Crystal & Space group & System & Method & Remark & Result \\
\hline
beta-gallium oxide & No. 12 & magnesium–iron complex (Mg_Ga–Fe_Ga), most favourable atomic arrangement for each defect charge & r2SCAN meta-GGA & the supercell may bias an open shell's anisotropy; not checked against measurements & strain derivative of the formation energy in charge state 0 under tensile biaxial strain in the (001) plane -35 meV/%; dE_f/dε (uniaxial stress ∥ [100], tensile ε > 0, q = 0) -41 meV/% \\
theta-Al2O3 & C2/m & Hf on Al's site next to a vacancy of Al, in its lowest form at each charge & r2SCAN meta-GGA & the supercell may bias an open shell's anisotropy; not checked against measurements & strain derivative of the defect formation energy, dE_f/dε, for biaxial tension in the (001) plane, q = -1, EF at the VBM 8 meV/%; ∂E_form/∂ε for [100] uniaxial loading with free lateral relaxation, tensile strain positive, charge -1, Fermi energy at the VBM -84 meV/% \\
HfO₂ (hafnium oxide) & No. 29 & tantalum–scandium complex (Ta_Hf–Sc_Hf), most favourable atomic arrangement for each defect charge & DD-r²SCAN & the supercell may bias an open shell's anisotropy; not checked against measurements & strain derivative of the defect formation energy, dE_f/dε, for biaxial tension in the (001) plane, q = -1, EF at the VBM 24 meV/%; ∂E_form/∂ε for [100] uniaxial loading with free lateral relaxation, tensile strain positive, charge -1, Fermi energy at the VBM 40 meV/% \\
alpha-quartz silica & - & aluminum–aluminum complex (Al_Si–Al_Si), most favourable atomic arrangement for each defect charge & r2SCAN meta-GGA & the supercell may bias an open shell's anisotropy; not checked against measurements & strain derivative of the defect formation energy, dE_f/dε, for biaxial tension in the (001) plane, q = -1, EF at the VBM -91 meV/%; strain derivative of the defect formation energy for uniaxial stress along [100] (tensile strain positive), charge state -1, EF at the VBM, minimum over defect orientations -52 meV/%; max. dE_f/dε over orientations (uniaxial stress ∥ [100], tensile ε > 0, q = -1, EF = E_VBM) -28 meV/% \\
ordered Hf₀.₅Zr₀.₅O₂ & No. 7 & yttrium–tungsten complex (Y_Hf–W_Hf), alloy with ordered site occupancies, energetically preferred defect structure taken separately for each charge & DD-r²SCAN & the supercell may bias an open shell's anisotropy; not checked against measurements & strain derivative of the formation energy in charge state 0 under tensile biaxial strain in the (001) plane -39 meV/%; dE_f/dε (uniaxial stress ∥ [100], tensile ε > 0, q = 0) -8 meV/% \\
β-silicon nitride & - & vacancy–carbon complex (V_Si–C_Si), most favourable atomic arrangement for each defect charge & r2SCAN meta-GGA & the spin is unsure; the supercell may bias an open shell's anisotropy; not checked against measurements & strain derivative of the formation energy in charge state 0 under tensile biaxial strain in the (001) plane -81 meV/%; strain sensitivity of the defect formation energy under [100] uniaxial tensile stress, signed minimum over orientations (q = 0) -171 meV/%; highest slope of formation energy vs. tensile strain among defect orientations, uniaxial stress along [100], charge 0 135 meV/% \\
cubic calcium fluoride & - & vacancy–oxygen complex (V_F–O_F), most favourable atomic arrangement for each defect charge & r2SCAN meta-GGA & the supercell may bias an open shell's anisotropy; not checked against measurements & (dE_f/dε_∥)_min over orientations, (001) biaxial strain, tension positive, q = -1, EF = E_VBM -55 meV/%; maximum dE_f/dε over defect orientations for biaxial tensile strain in the (001) plane, q = -1, EF at the VBM -43 meV/%; strain derivative of the defect formation energy for uniaxial stress along [110] (tensile strain positive), charge state -1, EF at the VBM, minimum over defect orientations -18 meV/%; max. dE_f/dε over orientations (uniaxial stress ∥ [110], tensile ε > 0, q = -1, EF = E_VBM) -12 meV/% \\
tetragonal germanium dioxide & - & germanium-site technetium, most favourable atomic arrangement for each defect charge & HSE06 hybrid DFT & the supercell may bias an open shell's anisotropy; not checked against measurements & strain derivative of the defect formation energy, dE_f/dε, for biaxial tension in the (001) plane, q = +2, EF at the VBM -73 meV/%; ∂E_form/∂ε for [100] uniaxial loading with free lateral relaxation, tensile strain positive, charge +2, Fermi energy at the VBM -20 meV/% \\
MgO (magnesium oxide) & - & vacancy–scandium complex (V_Mg–Sc_Mg), most favourable atomic arrangement for each defect charge & r2SCAN meta-GGA & the supercell may bias an open shell's anisotropy; not checked against measurements & (dE_f/dε_∥)_min over orientations, (001) biaxial strain, tension positive, q = +1, EF = E_VBM -65 meV/%; maximum dE_f/dε over defect orientations for biaxial tensile strain in the (001) plane, q = +1, EF at the VBM -59 meV/%; strain derivative of the defect formation energy for uniaxial stress along [110] (tensile strain positive), charge state +1, EF at the VBM, minimum over defect orientations -32 meV/%; max. dE_f/dε over orientations (uniaxial stress ∥ [110], tensile ε > 0, q = +1, EF = E_VBM) -24 meV/% \\
HfSiO₄ (hafnium silicate) & No. 141 & silicon–boron complex (Si_Hf–B_Si), most favourable atomic arrangement for each defect charge & r2SCAN meta-GGA & the supercell may bias an open shell's anisotropy; not checked against measurements & strain derivative of the defect formation energy, dE_f/dε, for biaxial tension in the (001) plane, q = -2, EF at the VBM 68 meV/%; strain derivative of the defect formation energy for uniaxial stress along [100] (tensile strain positive), charge state -2, EF at the VBM, minimum over defect orientations -12 meV/%; max. dE_f/dε over orientations (uniaxial stress ∥ [100], tensile ε > 0, q = -2, EF = E_VBM) 77 meV/% \\
zinc-blende ZnSe & F-43m & vacancy of Zn next to a vacancy of Zn, in its lowest form at each charge & HSE06 hybrid DFT & the pair may not be bound; not checked against measurements & (dE_f/dε_∥)_min over orientations, (001) biaxial strain, tension positive, q = -4, EF = E_VBM 43 meV/%; maximum dE_f/dε over defect orientations for biaxial tensile strain in the (001) plane, q = -4, EF at the VBM 57 meV/%; strain derivative of the defect formation energy for uniaxial stress along [110] (tensile strain positive), charge state -4, EF at the VBM, minimum over defect orientations 22 meV/%; max. dE_f/dε over orientations (uniaxial stress ∥ [110], tensile ε > 0, q = -4, EF = E_VBM) 33 meV/% \\
bixbyite yttrium oxide & - & hafnium–calcium complex (Hf_Y–Ca_Y), most favourable atomic arrangement for each defect charge & HSEsol & the supercell may bias an open shell's anisotropy; not checked against measurements & (dE_f/dε_∥)_min over orientations, (001) biaxial strain, tension positive, q = +1, EF = E_VBM 31 meV/%; maximum dE_f/dε over defect orientations for biaxial tensile strain in the (001) plane, q = +1, EF at the VBM 57 meV/%; strain derivative of the defect formation energy for uniaxial stress along [110] (tensile strain positive), charge state +1, EF at the VBM, minimum over defect orientations -1 meV/%; max. dE_f/dε over orientations (uniaxial stress ∥ [110], tensile ε > 0, q = +1, EF = E_VBM) 47 meV/% \\